1. N vacancy near the interface of Si3N4 on the polar faces of Al0.25Ga0.75N, 3.7 Å deep in a-Si3N4 on N-face Al0.25Ga0.75N (000-1), interface 2, 3 Si neighbours: HISS (remark: one site in one model; a metastable level in HSE06; includes a wider rearrangement of the stack; the carrier is trapped on other atoms nearby; not converged with the cell's size; the same calculation in HSE06 missed its lab check) thermodynamic charge-state transition energy (+1/0) from the valence band top of Al0.25Ga0.75N 1.43 eV